## YNi5Si3 (Pnma), (100) surface
RPBE results
ΔE_NH₂* (RPBE): -1.34 eV